First-principles data

Formula & Symmetry & Method & ΔEf [eV per atom] \\
\hline
AgSr2LiP2 & P-6m2 & r2SCAN+D4 & -1.00 \\